{"formula": "aqueous oxidation of the Si-Si bond of SiH2(OH)-SiH3 (a silicon cluster model) by peracetic acid with HF", "case": "3 further explicit waters, etchant at 1 mol/L, its parts already together, multistep oxidation", "xc": "LC-ωPBE-D3(BJ)/SMD//B3LYP-D4", "remark": "this method missed its lab check; the change with temperature is unreliable", "log10 k (Eyring, per bond, k in s⁻¹, 80 °C, 1 M preassociated etchant)": -3.4}